First-principles data

According to DFT (r2SCAN), Lu2ZrN3 in I4/mmm has a G of 166 GPa and an E of 394 GPa.

At the DFT (r2SCAN) level, MoZr₅ in C2/m shows a G of 42 GPa and an E of 110 GPa.

At the DFT (r2SCAN) level, B₄Mn₃Tc in Cmc2₁ shows a computed energy band gap of 0.00 eV.

According to rev-vdW-DF2, LiN₂W in P6₃/mmc has a computed energy band gap of 0.00 eV.